DFT (LDA) run on In₆P₂As₃Sb [P3m1] finished: near-Fermi-level density of states (DOS, window half-width ≈ 0.4 eV) = 0.447 states/eV per atom
GFN1-xTB (tight binding) run on SnSi7C4Ge4 [P3m1], +1.6% biaxial strain in the (0001) plane, other dimensions held finished: near-Fermi-level density of states (DOS, window half-width ≈ 0.4 eV) = 0.071 states/eV per atom, E(ε) − E(0) = 6.375 meV per atom, average in-plane stress (σxx + σyy)/2 (tensile > 0) = 3.671 GPa
DFT-PBEsol run on CdTe [I-4m2] finished: density = 7.478 g cm⁻³, lattice parameter along the a axis = 5.652 Å, unit-cell parameter c = 3.337 Å, average distance from the Cd site to its 6 nearest neighbors = 3.077 Å [measured: CdTe (cubic, F-43m): density 5.86 g/cm³]
DFT-PBE run on PtPdSi₂ [Pmn2₁], 3 GPa finished: volume per atom = 14.9 Å³ per atom
DFT-PBE run on Pb2HfTiO6 [Pmm2], +1.6% biaxial strain in the (001) plane (remark: without LO-TO splitting) finished: maximum zone-center phonon frequency (no LO-TO splitting) = 674 cm-1
MACE-MPA-0 (machine-learned potential) run on MgBi₂HfO₆ [R3] finished: elastic stiffness constant C44 = 38.63 GPa, Poisson's ratio (Voigt–Reuss–Hill average) = 0.305, longitudinal wave speed cL in a polycrystal = 4.232 km/s, shear sound speed (polycrystalline) = 2.241 km/s, θD from the mean sound velocity = 309.8 K
DFT (LDA) run on InScS3 [P63/mmc] finished: E_f = -1.38 eV per atom
DFT-PBEsol run on Sn₂GeSi [P-4m2], 3 GPa (remark: without LO-TO splitting) finished: maximum zone-center phonon frequency (no LO-TO splitting) = 353 cm-1